DFT results

orthorhombic Ag2AuZn4 (Cmmm)
functional: DFT (r2SCAN)
distance between nearest zinc atoms: 2.59 Å
Ag–Zn nearest-neighbor distance: 2.65 Å
Au–Zn nearest-neighbor distance: 2.66 Å

monoclinic Cu(NH3)2Br (C2/c)
functional: r²SCAN+rVV10
N–H nearest-neighbor distance: 1.02 Å
Cu–N nearest-neighbor distance: 1.89 Å
H–Br nearest-neighbor distance: 2.44 Å

monoclinic RbK2Tl3Cl6 (C2/m)
functional: r²SCAN+rVV10
K–Cl nearest-neighbor distance: 3.10 Å
Tl–Cl nearest-neighbor distance: 3.12 Å
Rb–Cl nearest-neighbor distance: 3.20 Å

orthorhombic Ag3PdF8 (C222)
functional: DFT (r2SCAN)
Pd–F nearest-neighbor distance: 1.92 Å
Ag–F nearest-neighbor distance: 2.11 Å

orthorhombic NiV2Se5 (Cmcm)
functional: r²SCAN+rVV10
Ni–Se nearest-neighbor distance: 2.28 Å
V–Se nearest-neighbor distance: 2.45 Å

monoclinic FeCoSn2 (P2/m)
functional: DFT (r2SCAN)
Fe–Co nearest-neighbor distance: 2.54 Å
Co–Sn nearest-neighbor distance: 2.57 Å
distance between nearest iron atoms: 2.59 Å

tetragonal BaCo2Si2 (I4/mmm)
functional: DFT (r2SCAN)
Co–Si nearest-neighbor distance: 2.23 Å
Ba–Si nearest-neighbor distance: 3.40 Å

Na6HgTe4 (Imm2)
functional: r²SCAN+rVV10
Hg–Te nearest-neighbor distance: 2.73 Å
Na–Te nearest-neighbor distance: 2.97 Å

AmCm3(PO4)4 (Cm)
functional: DFT (r2SCAN)
P–O nearest-neighbor distance: 1.54 Å
Am–O nearest-neighbor distance: 2.40 Å
Cm–O nearest-neighbor distance: 2.40 Å

monoclinic ZrPd2Au2 (C2/m)
functional: DFT (r2SCAN)
Zr–Pd nearest-neighbor distance: 2.80 Å
Pd–Au nearest-neighbor distance: 2.85 Å

monoclinic Sr6As2PTe (P21/c)
functional: r²SCAN+rVV10
Sr–P nearest-neighbor distance: 2.91 Å
Sr–As nearest-neighbor distance: 3.14 Å
Sr–Te nearest-neighbor distance: 3.17 Å

orthorhombic CaYNi2In4 (Amm2)
functional: DFT (r2SCAN)
Ni–In nearest-neighbor distance: 2.65 Å
Ca–Ni nearest-neighbor distance: 2.92 Å
Y–Ni nearest-neighbor distance: 2.92 Å

trigonal CsCaNpCl6 (P-31c)
functional: r²SCAN+U
Ca–Cl nearest-neighbor distance: 2.74 Å
Np–Cl nearest-neighbor distance: 2.77 Å
Cs–Cl nearest-neighbor distance: 3.51 Å

Rb2Mg3Cl8 (C2/m)
functional: r²SCAN+rVV10
Mg–Cl nearest-neighbor distance: 2.47 Å
Rb–Cl nearest-neighbor distance: 3.16 Å

La2ZrCo9 (R-3m)
functional: DFT (r2SCAN)
distance between nearest cobalt atoms: 2.35 Å
Zr–Co nearest-neighbor distance: 2.81 Å
La–Co nearest-neighbor distance: 2.89 Å

ScNiPtZn (I-4m2)
functional: DFT (r2SCAN)
Ni–Zn nearest-neighbor distance: 2.70 Å
Sc–Ni nearest-neighbor distance: 2.70 Å
Sc–Pt nearest-neighbor distance: 2.70 Å